## CdAlSbS (No. 160), (112̄0) facet, 10.6 Å thick
HISS results
calculated band gap: 2.14 eV